Relaxed structures from a DFT study of Ni on Zn's site in Zn2SnO4 (P4122)

They can include metastable forms and reference structures, such as a clean host or a free molecule. Learned potentials proposed many of the starting structures, and made any amorphous part.

A periodic cell (NiO64Sn16Zn31, atomic moments summing to 2 μB), relaxed in r2SCAN with forces of up to 0.19 eV/Å left:
112
Lattice="6.133 6.133 -8.6148 6.133 -6.133 -8.6148 -6.133 6.133 -8.6148" pbc="T T T"
Zn 4.779 6.133 -23.713
O 4.553 3.205 -21.621
O 4.565 6.076 -21.597
O 7.707 3.205 -21.451
Zn 6.132 4.762 -21.538
Zn 4.574 7.687 -20.457
O 2.925 4.556 -19.47
Sn 7.567 3.064 -19.381
O 6.194 4.567 -19.438
O 2.92 1.578 -19.297
O 6.191 1.565 -19.323
O 9.058 1.577 -19.305
O 2.925 7.709 -19.298
Zn 4.573 4.574 -18.312
O 1.527 0.091 -17.276
O 7.71 0.056 -17.282
O 1.55 2.918 -17.316
O 7.72 2.929 -17.313
O 1.569 6.191 -17.283
O 1.576 9.062 -17.318
O 4.554 0.056 -17.181
O 10.736 0.091 -17.189
Sn 3.055 1.433 -17.226
Zn 6.132 1.366 -17.23
Sn 9.208 1.433 -17.238
O 4.562 6.191 -17.179
Sn 3.066 7.569 -17.229
O 4.543 2.927 -17.149
Zn 1.555 4.574 -16.15
O 3.206 1.577 -15.159
O 9.344 1.578 -15.166
O 3.203 7.71 -15.161
Zn 4.748 0.001 -15.079
O -0.053 1.572 -15.149
O 6.073 1.565 -15.137
Sn -1.433 3.068 -15.067
Sn 4.698 3.065 -15.08
Zn -1.383 6.131 -15.077
Zn 4.751 6.134 -15.078
O -0.062 7.695 -15.132
Sn -1.434 9.198 -15.074
O 3.201 -1.578 -14.996
O 6.068 -1.564 -15.024
O 9.342 -1.574 -14.996
O -0.06 4.57 -15.019
O 3.204 4.554 -14.993
O 6.07 4.568 -15.024
O -0.056 10.694 -15.021
Zn 1.558 1.56 -14.005
Zn 7.695 1.562 -14.008
Zn 1.557 7.692 -14.002
O 4.553 -2.927 -13.011
O 4.562 -0.059 -12.978
O -1.575 3.205 -13.001
O 4.556 3.204 -13.01
O -1.572 6.077 -12.973
O 4.564 6.076 -12.977
Sn 3.064 -1.437 -12.927
Zn 6.132 -1.369 -12.925
Sn 9.199 -1.435 -12.926
O 1.568 -0.057 -12.871
O 7.703 -0.057 -12.875
Sn 3.069 4.697 -12.923
Zn -0.002 4.764 -12.922
Zn 6.132 4.761 -12.923
O 1.569 6.074 -12.87
O 7.706 -2.927 -12.846
O 1.578 3.207 -12.836
O 7.711 3.207 -12.841
Zn 4.575 1.557 -11.844
Zn -1.563 7.693 -11.838
O 2.926 -1.578 -10.856
O -3.212 4.558 -10.852
O 2.929 4.555 -10.853
Sn 7.564 -3.065 -10.78
O 6.19 -1.565 -10.828
Zn 1.379 0.001 -10.77
Zn 7.513 -0.004 -10.771
Sn 1.434 3.066 -10.767
Sn 7.564 3.065 -10.774
O 0.062 4.569 -10.823
O 6.186 4.561 -10.827
Zn 1.382 6.134 -10.769
O 6.185 -4.562 -10.699
O 0.06 1.565 -10.714
O 2.928 1.577 -10.685
O 6.194 1.561 -10.715
Zn 4.574 -1.56 -9.697
Zn -1.56 4.572 -9.699
Zn 4.577 4.59 -9.683
O 1.569 0.059 -8.669
O 1.576 2.927 -8.699
Ni 6.132 -4.667 -8.617
O 4.562 0.057 -8.565
Zn -0.001 1.371 -8.616
Sn 3.065 1.437 -8.617
Zn 6.132 1.371 -8.615
O 4.58 -3.215 -8.531
O -1.577 2.927 -8.534
O 4.555 2.93 -8.53
Zn -4.581 4.59 -7.551
Zn 1.557 -1.557 -7.535
Zn 1.557 4.572 -7.534
O -0.062 1.566 -6.517
O 3.206 1.576 -6.548
Sn -1.437 3.067 -6.465
O 3.206 -1.578 -6.378
Zn 1.558 1.556 -5.389
Sn 3.066 -1.436 -4.308
O 1.566 -0.058 -4.251
Zn -1.559 1.558 -3.227
Zn 1.351 0 -2.136

A periodic cell (NiO64Sn16Zn31, charge +2), relaxed in r2SCAN with forces of up to 0.34 eV/Å left:
112
Lattice="6.133 6.133 -8.6148 6.133 -6.133 -8.6148 -6.133 6.133 -8.6148" pbc="T T T"
Zn 4.743 6.118 -23.67
O 6.053 4.575 -23.63
O 4.539 3.2 -21.616
O 4.568 6.083 -21.599
Zn 6.125 4.745 -21.524
O 7.703 3.203 -21.44
Zn 4.574 7.685 -20.437
O 2.914 4.54 -19.454
Sn 7.563 3.064 -19.373
O 6.194 4.566 -19.431
O 2.878 1.568 -19.282
O 6.185 1.558 -19.294
O 9.069 1.572 -19.294
O 2.923 7.707 -19.297
Zn 4.578 4.594 -18.304
O 7.747 0.038 -17.277
O 1.407 2.832 -17.276
O 7.774 2.94 -17.307
O 1.566 6.191 -17.289
O 1.576 9.084 -17.322
O 4.517 0.043 -17.187
O 1.384 0.19 -17.248
O 10.879 0.192 -17.222
Zn 6.135 1.332 -17.232
Sn 3.058 1.431 -17.225
Sn 9.201 1.434 -17.245
O 4.49 2.934 -17.155
O 4.558 6.196 -17.175
Sn 3.065 7.578 -17.227
Zn 1.548 4.638 -16.106
Zn 1.52 10.691 -16.133
O -0.017 1.552 -15.313
O 3.199 1.574 -15.173
O 6.076 1.562 -15.173
O 9.383 1.569 -15.188
O 3.202 7.709 -15.16
Zn 4.74 -0.002 -15.065
Sn -1.436 3.074 -15.053
Sn 4.704 3.072 -15.086
Zn -1.382 6.148 -15.073
Zn 4.758 6.143 -15.081
O -0.055 7.699 -15.133
Sn -1.437 9.188 -15.073
O 3.184 -1.572 -15.005
O 6.063 -1.56 -15.026
O 9.351 -1.559 -15.003
O -0.068 4.559 -15.016
O 3.199 4.551 -14.995
O 6.073 4.57 -15.037
Zn 1.598 1.559 -13.99
Zn 7.691 1.557 -14.016
Zn 1.563 7.692 -14
O 4.557 -2.93 -13.003
O 4.554 -0.06 -12.979
O -1.567 3.187 -13.012
O 4.561 3.199 -13.021
O -1.576 6.069 -12.97
O 4.584 6.072 -12.967
Sn 3.057 -1.439 -12.93
Zn 6.127 -1.361 -12.936
Sn 9.2 -1.435 -12.924
O 1.552 -0.057 -12.885
O 7.705 -0.06 -12.879
O 7.721 3.199 -12.852
Sn 3.078 4.695 -12.92
Zn 6.14 4.735 -12.946
Zn 0.003 4.77 -12.913
O 1.576 6.071 -12.87
O 7.694 -2.944 -12.831
O 1.577 3.202 -12.845
Zn 4.532 7.689 -11.864
Zn 4.574 1.558 -11.844
Zn -1.564 7.688 -11.836
O 2.931 -1.582 -10.854
Sn 7.565 -3.057 -10.784
O 6.198 -1.573 -10.831
Zn 1.376 0.009 -10.769
Zn 7.514 0.015 -10.777
Sn 1.438 3.064 -10.767
Sn 7.574 3.062 -10.78
O -3.216 4.576 -10.843
O 0.067 4.572 -10.824
O 2.945 4.559 -10.847
O 6.208 4.572 -10.836
Zn 1.39 6.128 -10.781
O 0.06 1.569 -10.714
O 2.931 1.576 -10.688
O 6.191 1.569 -10.711
O 6.147 -4.586 -10.54
Zn 4.582 -1.498 -9.741
Zn -1.553 4.544 -9.701
Zn 4.609 4.557 -9.72
O 1.574 0.067 -8.674
O 1.579 2.925 -8.702
Ni 6.134 -4.63 -8.62
O 4.728 -3.3 -8.567
O 4.565 0.056 -8.558
Zn -0.002 1.375 -8.618
Sn 3.07 1.446 -8.62
Zn 6.131 1.384 -8.615
O -1.578 2.926 -8.531
O 4.558 2.951 -8.529
Zn 1.557 -1.534 -7.545
Zn 1.551 4.542 -7.531
O -0.062 1.571 -6.521
O 3.207 1.574 -6.55
Sn -1.441 3.065 -6.467
O 3.219 -1.591 -6.391
Zn 1.555 1.554 -5.412
Sn 3.062 -1.442 -4.304
O 1.563 -0.052 -4.256
Zn 1.382 -0.017 -2.191

A periodic cell (NiO64Sn16Zn31, charge +1, atomic moments summing to 1 μB), relaxed in r2SCAN with forces of up to 0.15 eV/Å left:
112
Lattice="6.133 6.133 -8.6148 6.133 -6.133 -8.6148 -6.133 6.133 -8.6148" pbc="T T T"
Zn 4.741 6.103 -23.721
O 4.541 3.199 -21.622
O 4.564 6.08 -21.624
Zn 6.123 4.749 -21.537
O 7.702 3.205 -21.449
Zn 4.568 7.678 -20.458
O 2.931 4.564 -19.471
Sn 7.563 3.064 -19.381
O 6.189 4.564 -19.439
O 2.899 1.572 -19.289
O 6.184 1.563 -19.313
O 9.056 1.567 -19.301
O 2.923 7.717 -19.302
Zn 4.576 4.591 -18.303
O 7.692 0.043 -17.286
O 1.549 2.94 -17.306
O 7.757 2.925 -17.314
O 1.564 6.205 -17.288
O 1.575 9.085 -17.322
O 4.514 0.056 -17.184
O 10.745 0.081 -17.198
O 1.43 0.183 -17.248
Zn 6.124 1.362 -17.229
Sn 9.196 1.399 -17.242
Sn 3.057 1.466 -17.221
O 4.555 6.201 -17.175
Sn 3.062 7.583 -17.23
O 4.548 2.936 -17.147
Zn 7.681 4.579 -16.158
Zn 1.522 10.725 -16.161
Zn 1.565 4.605 -16.143
O -0.029 1.549 -15.3
O 3.2 1.585 -15.162
O 9.358 1.575 -15.179
O 3.199 7.714 -15.16
Zn 4.741 0 -15.077
O 6.072 1.564 -15.145
Sn -1.443 3.066 -15.077
Sn 4.702 3.072 -15.077
Zn -1.38 6.129 -15.079
Zn 4.75 6.145 -15.074
O -0.064 7.69 -15.134
Sn -1.444 9.184 -15.077
O 3.182 -1.572 -15.004
O 6.061 -1.561 -15.022
O -0.064 4.55 -15.028
O 3.209 4.564 -14.99
O 6.072 4.575 -15.02
O -0.075 10.692 -15.023
Zn 1.574 1.557 -14.009
Zn 7.692 1.56 -14.01
Zn 1.555 7.694 -14.003
O 4.553 -2.931 -13
O 4.554 -0.061 -12.98
O -1.571 3.188 -13.024
O 4.557 3.207 -13.009
O -1.575 6.069 -12.976
O 4.569 6.083 -12.957
Sn 3.055 -1.437 -12.93
Zn 6.127 -1.366 -12.927
Sn 9.195 -1.437 -12.93
O 1.551 -0.057 -12.889
O 7.701 -0.058 -12.878
O 1.568 3.199 -12.852
Sn 3.068 4.699 -12.921
Zn -0.001 4.762 -12.925
Zn 6.13 4.761 -12.924
O 1.566 6.072 -12.874
O 7.693 -2.941 -12.823
O 7.715 3.208 -12.844
Zn 4.568 1.555 -11.846
Zn -1.566 7.687 -11.84
Zn 4.556 7.695 -11.833
O 2.928 -1.584 -10.857
O 2.921 4.548 -10.856
Sn 7.579 -3.044 -10.764
O 6.194 -1.566 -10.828
Zn 1.369 -0.001 -10.774
Zn 7.515 0.013 -10.776
Sn 1.427 3.055 -10.776
Sn 7.56 3.065 -10.774
O -3.22 4.573 -10.849
O 0.053 4.56 -10.832
O 6.194 4.574 -10.824
Zn 1.364 6.124 -10.779
O 0.051 1.559 -10.72
O 2.92 1.566 -10.693
O 6.188 1.566 -10.716
O 6.162 -4.567 -10.545
Zn 4.577 -1.551 -9.717
Zn -1.559 4.563 -9.699
Zn 4.577 4.566 -9.698
O 1.56 0.053 -8.674
O 1.571 2.916 -8.708
Ni 6.124 -4.637 -8.612
O 4.675 -3.293 -8.563
O 4.558 0.039 -8.565
Zn -0.004 1.374 -8.616
Sn 3.059 1.425 -8.625
Zn 6.124 1.374 -8.618
O -1.578 2.932 -8.53
O 4.55 2.919 -8.534
Zn 1.541 4.55 -7.545
O 3.202 1.562 -6.553
O -0.064 1.572 -6.515
Sn -1.444 3.068 -6.461
O 3.208 -1.592 -6.392
O 3.193 4.546 -6.386
Zn 1.556 1.559 -5.398
Sn 3.061 -1.435 -4.312
O 1.562 -0.048 -4.244
Zn 1.377 -0.008 -2.157

A periodic cell (NiO64Sn16Zn31, charge +1, atomic moments summing to 2.9 μB), relaxed in r2SCAN with forces of up to 0.23 eV/Å left:
112
Lattice="6.133 6.133 -8.6148 6.133 -6.133 -8.6148 -6.133 6.133 -8.6148" pbc="T T T"
Zn 4.735 6.131 -23.689
O 6.059 4.591 -23.641
O 4.548 3.204 -21.62
O 4.566 6.079 -21.596
O 7.701 3.21 -21.453
Zn 6.13 4.757 -21.534
Zn 4.574 7.689 -20.449
O 2.929 4.55 -19.462
Sn 7.559 3.067 -19.385
O 6.19 4.572 -19.44
O 2.892 1.556 -19.295
O 6.184 1.565 -19.319
O 9.059 1.574 -19.302
O 2.923 7.71 -19.298
Zn 4.58 4.584 -18.303
O 1.492 0.101 -17.26
O 7.717 0.051 -17.283
O 1.531 2.886 -17.305
O 7.725 2.929 -17.316
O 1.567 6.189 -17.287
O 1.576 9.068 -17.319
O 4.548 0.049 -17.18
O 10.77 0.104 -17.203
Sn 3.069 1.43 -17.221
Zn 6.132 1.362 -17.229
Sn 9.195 1.436 -17.239
O 4.563 6.195 -17.174
Sn 3.064 7.57 -17.227
O 4.535 2.928 -17.149
Zn 1.56 4.582 -16.148
Zn 1.548 10.699 -16.147
O -0.036 1.578 -15.226
O 3.205 1.576 -15.16
O 9.372 1.555 -15.167
O 3.204 7.71 -15.159
Zn 4.756 0 -15.072
O 6.08 1.565 -15.14
Sn -1.445 3.085 -15.079
Sn 4.707 3.067 -15.077
Zn -1.379 6.143 -15.078
Zn 4.753 6.139 -15.078
O -0.059 7.709 -15.133
Sn -1.438 9.201 -15.076
O 3.196 -1.573 -14.995
O 6.067 -1.565 -15.018
O 9.337 -1.572 -14.996
O -0.062 4.565 -15.028
O 3.207 4.552 -14.995
O 6.074 4.573 -15.022
Zn 1.566 1.561 -14.005
Zn 7.696 1.555 -14.003
Zn 1.558 7.693 -14.001
O 4.556 -2.928 -13.004
O 4.559 -0.059 -12.976
O -1.571 3.195 -13.017
O 4.564 3.21 -13.007
O -1.571 6.074 -12.981
O 4.572 6.081 -12.97
Sn 3.059 -1.435 -12.924
Zn 6.129 -1.37 -12.923
Sn 9.196 -1.436 -12.922
O 1.559 -0.052 -12.878
O 7.702 -0.059 -12.867
Sn 3.072 4.7 -12.926
Zn 0.001 4.763 -12.925
Zn 6.135 4.757 -12.928
O 1.571 6.073 -12.872
O 7.702 -2.936 -12.831
O 1.575 3.205 -12.843
O 7.716 3.206 -12.841
Zn 4.574 1.559 -11.845
Zn -1.562 7.686 -11.843
Zn 4.564 7.693 -11.843
O 2.925 -1.58 -10.853
O -3.207 4.561 -10.854
O 2.935 4.561 -10.853
Sn 7.571 -3.049 -10.771
O 6.191 -1.568 -10.82
Zn 1.379 0.004 -10.77
Zn 7.508 0.009 -10.77
Sn 1.437 3.065 -10.767
Sn 7.569 3.068 -10.771
O 0.063 4.566 -10.83
O 6.205 4.592 -10.822
Zn 1.374 6.132 -10.776
O 0.06 1.567 -10.716
O 2.928 1.576 -10.689
O 6.19 1.576 -10.713
O 6.165 -4.558 -10.623
Zn 4.57 -1.554 -9.698
Zn -1.551 4.561 -9.698
Zn 4.582 4.568 -9.7
O 1.568 0.062 -8.674
O 1.577 2.925 -8.7
Ni 6.136 -4.713 -8.618
O 4.563 0.055 -8.561
Zn -0.001 1.377 -8.616
Sn 3.067 1.438 -8.62
Zn 6.131 1.375 -8.615
O 4.606 -3.25 -8.544
O -1.579 2.926 -8.532
O 4.555 2.936 -8.53
Zn 1.551 -1.549 -7.545
Zn 1.548 4.562 -7.536
O -0.062 1.569 -6.516
O 3.207 1.578 -6.549
Sn -1.439 3.067 -6.464
O 3.199 -1.581 -6.386
Zn 1.557 1.557 -5.397
Sn 3.069 -1.436 -4.313
O 1.566 -0.054 -4.251
Zn 1.396 -0.002 -2.159

A periodic cell (NiO64Sn16Zn31, atomic moments summing to 1.9 μB), relaxed in r2SCAN with forces of up to 0.15 eV/Å left:
112
Lattice="6.133 6.133 -8.6148 6.133 -6.133 -8.6148 -6.133 6.133 -8.6148" pbc="T T T"
Zn 4.769 6.133 -23.687
O 4.552 3.197 -21.626
O 4.57 6.066 -21.589
Zn 6.13 4.734 -21.54
O 7.713 3.193 -21.448
Zn 4.573 7.685 -20.46
O 2.929 4.553 -19.47
Sn 7.57 3.067 -19.376
O 6.196 4.567 -19.438
O 2.928 1.576 -19.291
O 6.189 1.571 -19.321
O 9.066 1.582 -19.291
O 2.927 7.709 -19.301
Zn 4.575 4.57 -18.309
O 1.564 0.054 -17.284
O 7.701 0.066 -17.274
O 1.57 2.93 -17.311
O 7.712 2.929 -17.308
O 1.569 6.189 -17.284
O 1.578 9.058 -17.316
O 4.556 0.062 -17.167
O 10.7 0.061 -17.17
Zn 0.002 1.373 -17.23
Sn 3.054 1.437 -17.218
Zn 6.127 1.376 -17.225
Sn 9.203 1.441 -17.221
O 4.568 6.193 -17.185
Sn 3.066 7.567 -17.233
O 4.545 2.926 -17.134
Zn 1.56 4.574 -16.146
O 9.351 1.574 -15.152
O 3.209 7.708 -15.164
Zn 4.743 -0.003 -15.071
O -0.034 1.565 -15.115
O 3.174 1.581 -15.146
O 6.061 1.564 -15.124
Sn -1.42 3.061 -15.072
Sn 4.687 3.065 -15.067
Zn -1.389 6.132 -15.082
Zn 4.761 6.131 -15.083
O -0.064 7.695 -15.134
Sn -1.441 9.194 -15.083
O 6.073 -1.566 -15.022
O 9.339 -1.578 -14.993
O -0.062 4.576 -15.022
O 3.208 4.568 -14.988
O 6.07 4.561 -15.021
O -0.062 10.689 -15.025
Ni 1.557 1.561 -13.955
Zn 7.69 1.558 -14.003
Zn 1.557 7.694 -14.009
O 4.561 -2.933 -13.012
O 4.561 -0.064 -12.975
O -1.575 3.202 -13.003
O 4.549 3.211 -13
O -1.571 6.075 -12.975
O 4.572 6.083 -12.976
Sn 3.072 -1.452 -12.927
Zn 6.134 -1.373 -12.923
Sn 9.201 -1.439 -12.925
O 1.566 -0.095 -12.911
O 7.704 -0.06 -12.871
Sn 3.068 4.719 -12.918
Zn 0.001 4.775 -12.922
Zn 6.134 4.76 -12.923
O 1.57 6.095 -12.86
O 7.71 -2.929 -12.836
O 7.709 3.203 -12.837
O 1.57 3.256 -12.841
Zn 4.575 1.556 -11.846
Zn -1.562 7.69 -11.839
O 2.925 -1.573 -10.857
O -3.206 4.555 -10.854
Sn 7.569 -3.07 -10.767
O 6.195 -1.569 -10.825
Zn 1.383 -0.004 -10.776
Zn 7.511 -0.002 -10.769
Sn 1.433 3.08 -10.768
Sn 7.564 3.065 -10.769
O 0.058 4.577 -10.817
O 2.927 4.566 -10.848
O 6.193 4.568 -10.825
Zn 1.378 6.142 -10.76
O 6.195 -4.569 -10.715
O 0.071 1.565 -10.731
O 2.917 1.578 -10.698
O 6.192 1.563 -10.715
Zn 4.576 -1.56 -9.696
Zn -1.563 4.581 -9.691
Zn 4.577 4.578 -9.693
O 1.569 0.058 -8.67
O 1.576 2.93 -8.703
O 4.56 0.059 -8.571
Zn 0.003 1.373 -8.621
Sn 3.063 1.438 -8.623
Zn 6.132 1.369 -8.615
O 4.566 -3.207 -8.525
O -1.572 2.924 -8.538
O 4.553 2.927 -8.538
Zn 1.56 -1.557 -7.532
Zn -4.575 4.574 -7.533
Zn 1.558 4.576 -7.535
O 3.202 1.574 -6.552
O -0.055 1.563 -6.519
Sn -1.427 3.062 -6.468
O 3.212 -1.583 -6.376
O -2.923 4.544 -6.382
Zn 1.561 1.557 -5.386
Sn 3.066 -1.44 -4.309
O 1.571 -0.06 -4.256
Zn -1.556 1.562 -3.225
Zn 1.382 0 -2.155

A periodic cell (NiO64Sn16Zn31, charge +2), relaxed in r2SCAN with forces of up to 0.19 eV/Å left:
112
Lattice="6.133 6.133 -8.6148 6.133 -6.133 -8.6148 -6.133 6.133 -8.6148" pbc="T T T"
Zn 4.737 6.115 -23.687
O 6.073 4.577 -23.63
O 4.566 3.21 -21.621
O 4.589 6.067 -21.6
O 7.706 3.21 -21.454
Sn 3.07 4.705 -21.538
Zn 6.122 4.702 -21.541
Zn 4.558 7.687 -20.466
O 2.932 4.555 -19.467
O 6.205 4.58 -19.454
Sn 7.57 3.064 -19.376
O 2.926 1.585 -19.28
O 6.187 1.573 -19.304
O 9.075 1.593 -19.286
O 2.926 7.719 -19.311
Zn 4.569 4.584 -18.31
O 1.534 0.066 -17.268
O 7.705 0.068 -17.278
O 1.551 2.924 -17.296
O 7.723 2.934 -17.3
O 1.567 6.197 -17.296
O 1.581 9.068 -17.319
Sn 3.026 1.433 -17.211
Zn 6.123 1.37 -17.22
Sn 9.205 1.438 -17.218
O 4.578 6.198 -17.194
Sn 3.069 7.568 -17.24
O 4.535 0.071 -17.135
O 10.721 0.071 -17.15
O 4.51 2.911 -17.105
Zn 1.558 4.596 -16.16
Zn 1.555 10.701 -16.152
O 3.216 7.713 -15.171
Zn 4.742 -0.021 -15.067
O 6.037 1.558 -15.114
O 9.397 1.572 -15.139
Sn -1.422 3.105 -15.053
Sn 4.702 3.093 -15.056
Zn 4.779 6.148 -15.099
Zn -1.393 6.157 -15.083
O -0.06 7.708 -15.143
Sn -1.435 9.203 -15.09
O 6.075 -1.556 -15.03
O 9.347 -1.563 -14.998
O 0.058 1.578 -14.999
O 3.087 1.555 -15.028
O -0.057 4.595 -15.021
O 3.213 4.568 -15.009
O 6.081 4.573 -15.022
Zn 7.69 1.568 -13.993
Zn 1.56 7.697 -14.026
Ni 1.556 1.57 -13.93
O 4.573 -2.939 -13.019
O 4.561 -0.071 -12.982
O 1.571 -0.035 -13.015
O -1.572 3.221 -12.997
O 1.545 3.208 -12.971
O 4.538 3.219 -13.002
Sn 3.072 4.742 -12.952
O -1.568 6.094 -12.978
O 4.576 6.095 -12.995
Sn 3.09 -1.475 -12.941
Zn 6.147 -1.375 -12.926
O 7.707 -0.049 -12.876
Zn -0.012 4.805 -12.93
Zn 6.138 4.775 -12.923
O 1.563 6.097 -12.861
O 7.713 -2.917 -12.845
O 7.709 3.216 -12.847
Zn 4.59 1.556 -11.853
Zn -1.565 7.699 -11.831
O 2.911 -1.543 -10.872
O 2.912 4.538 -10.893
O -3.21 4.572 -10.853
Sn 7.568 -3.059 -10.769
O 6.192 -1.563 -10.829
Zn 7.514 0.012 -10.772
O 0.087 1.547 -10.778
Sn 1.424 3.066 -10.788
Sn 7.561 3.076 -10.772
O 0.061 4.57 -10.848
O 6.189 4.582 -10.832
Zn 1.381 6.144 -10.762
O 6.194 -4.562 -10.714
Zn 1.401 -0.014 -10.748
O 2.905 1.569 -10.73
O 6.192 1.572 -10.724
Zn 4.585 -1.542 -9.694
Zn -1.569 4.586 -9.697
Zn 4.58 4.58 -9.703
O 1.567 0.069 -8.688
O 1.58 2.938 -8.726
Zn 6.126 -4.738 -8.647
O 4.561 0.068 -8.572
Zn 0.002 1.391 -8.641
Sn 3.067 1.446 -8.634
Zn 6.137 1.382 -8.624
O -1.564 2.931 -8.559
O 4.551 2.941 -8.551
O 4.6 -3.218 -8.505
Zn 1.563 -1.534 -7.536
Zn 1.562 4.575 -7.54
O 3.205 1.591 -6.562
O -0.038 1.573 -6.544
Sn -1.415 3.058 -6.486
O 3.206 -1.569 -6.379
O -2.914 4.543 -6.39
Zn 1.564 1.565 -5.396
Sn 3.063 -1.42 -4.309
O 1.567 -0.043 -4.257
Zn -1.545 1.563 -3.233
Zn 1.383 0.009 -2.162

A periodic cell (NiO64Sn16Zn31, charge +2, atomic moments summing to 1.9 μB), relaxed in r2SCAN with forces of up to 0.19 eV/Å left:
112
Lattice="6.133 6.133 -8.6148 6.133 -6.133 -8.6148 -6.133 6.133 -8.6148" pbc="T T T"
Zn 4.73 6.114 -23.693
O 6.074 4.574 -23.624
O 4.559 3.203 -21.619
O 4.572 6.071 -21.596
O 7.702 3.238 -21.461
Zn 6.118 4.734 -21.534
Zn 4.57 7.684 -20.454
O 2.928 4.557 -19.465
O 6.198 4.58 -19.454
Sn 7.57 3.067 -19.385
O 2.926 1.575 -19.297
O 6.198 1.565 -19.324
O 9.068 1.584 -19.3
O 2.924 7.706 -19.298
Zn 4.572 4.574 -18.309
O 1.552 0.06 -17.279
O 7.704 0.061 -17.285
O 1.561 2.921 -17.309
O 7.718 2.931 -17.314
O 1.563 6.193 -17.287
O 1.574 9.056 -17.313
O 4.552 0.061 -17.154
O 10.709 0.063 -17.162
Sn 3.052 1.433 -17.236
Zn 6.129 1.375 -17.232
Sn 9.202 1.439 -17.228
O 4.57 6.187 -17.17
Sn 3.068 7.567 -17.228
O 4.537 2.916 -17.127
Zn 1.556 4.58 -16.154
Zn 1.553 10.702 -16.152
O 9.371 1.566 -15.151
O 3.205 7.707 -15.157
Zn 4.762 -0.016 -15.077
O 0.009 1.565 -15.062
O 3.129 1.587 -15.118
O 6.056 1.559 -15.131
Sn -1.436 3.079 -15.066
Sn 4.704 3.073 -15.073
Zn -1.394 6.138 -15.072
Zn 4.75 6.139 -15.079
O -0.059 7.695 -15.136
Sn -1.437 9.2 -15.073
O 3.206 -1.57 -14.995
O 6.078 -1.569 -15.012
O 9.339 -1.575 -14.992
O -0.055 4.569 -15.007
O 3.205 4.553 -14.992
O 6.075 4.575 -15.014
Ni 1.555 1.558 -14.002
Zn 7.689 1.554 -14.001
Zn 1.557 7.689 -14.005
O 4.558 -2.925 -13.007
O 4.565 -0.053 -12.985
O -1.57 3.208 -13.001
O 4.555 3.206 -13.009
O -1.57 6.081 -12.981
O 4.572 6.075 -12.987
Sn 3.077 -1.434 -12.931
Zn 6.136 -1.388 -12.922
Sn 9.198 -1.443 -12.922
O 7.698 -0.06 -12.865
O 1.569 0.016 -12.931
O 1.591 3.126 -12.876
Sn 3.074 4.699 -12.928
Zn -0.013 4.769 -12.92
Zn 6.139 4.756 -12.922
O 1.565 6.057 -12.869
O 7.707 -2.926 -12.838
O 7.708 3.203 -12.843
Zn 4.578 1.559 -11.839
Zn -1.56 7.693 -11.838
O 2.914 -1.547 -10.866
O 2.918 4.537 -10.872
O -3.205 4.558 -10.851
Sn 7.569 -3.068 -10.773
O 6.19 -1.561 -10.83
Zn 7.522 0 -10.766
Sn 1.432 3.052 -10.762
Sn 7.568 3.068 -10.77
O 0.065 4.558 -10.847
O 6.19 4.573 -10.834
Zn 1.389 6.129 -10.766
O 6.195 -4.569 -10.721
Zn 1.388 -0.004 -10.738
O 0.06 1.551 -10.712
O 2.922 1.563 -10.685
O 6.193 1.563 -10.705
Zn 4.579 -1.553 -9.692
Zn -1.557 4.576 -9.695
Zn 4.576 4.573 -9.697
O 1.567 0.063 -8.658
O 1.574 2.928 -8.699
Zn 6.125 -4.75 -8.645
O 4.57 0.06 -8.554
Zn 0.001 1.385 -8.611
Sn 3.066 1.443 -8.608
Zn 6.134 1.389 -8.616
O 4.584 -3.217 -8.514
O -1.574 2.927 -8.534
O 4.559 2.93 -8.531
Zn 1.56 -1.555 -7.531
Zn 1.56 4.573 -7.534
O -0.06 1.565 -6.521
O 3.208 1.577 -6.544
Sn -1.433 3.063 -6.463
O 3.208 -1.574 -6.376
Zn 1.558 1.558 -5.387
Sn 3.062 -1.43 -4.305
O 1.566 -0.057 -4.253
Zn -1.549 1.557 -3.235
Zn 1.389 0.002 -2.159
